{"compound": "bismuth solute at the Σ11[1-10](113) symmetrical tilt grain boundary in face-centered cubic copper", "system": "one segregated atom for every 0.85 nm² of boundary", "method": "RPBE", "remark": "only its sign in r2SCAN was checked against measurements", "change in ideal work of separation per segregant atom, Rice-Wang thermodynamic model, segregant at its most favourable site on either fracture surface (negative if embrittling) [eV]": -2.00}
{"compound": "a-InGaZnO (In:Ga:Zn = 3:1:1)", "system": "Zn atom (bonded to 4 O; to 5 O without the defect; 2.08 Å from the defect) at an O vacancy (charge 0; the missing O was bonded to 2 In and 1 Zn; nearest metals In at 2.0 Å, Zn at 2.1 Å, In at 2.6 Å, In at 2.7 Å and Ga at 3.4 Å)", "method": "DFT (r2SCAN)", "remark": "not checked against measurements; a learned potential made the glass; it may ionize in a larger cell; with the core hole its sign may differ", "ΔEB(Zn 1s, initial state) with respect to the pristine-film Zn average [eV]": 0.71, "initial-state Zn 1s core-level binding energy shift relative to the same atom in the defect-free structure [eV]": 0.51}